Computed values

Q: What does r²SCAN give for an O atom (neighbours Ga at 1.90 Å (which has 4 O), Ga at 1.90 Å (5 O), Zn at 2.03 Å (5 O), Zn at 2.23 Å (4 O); 3.82 Å from the defect) at an O vacancy holding two H (charge 0; as two H on metals; the missing O was bonded to 2 In and 2 Zn; nearest metals In at 1.9 Å, In at 2.2 Å, Zn at 2.3 Å, Zn at 2.3 Å and Ga at 3.4 Å) in low-density non-crystalline InGaZnO4 (mass density 5.24 g/cm³) (remark: such values missed their lab check; a learned potential made the glass)?
A: The ¹⁷O QCC (C_Q) is 3.74 MHz and the quadrupolar asymmetry parameter ηQ is 0.64.